Simulation summary

1. amorphous Ge40Sb11Se49: DFT-r2SCAN (remark: a learned potential made the glass) static dielectric constant 20.6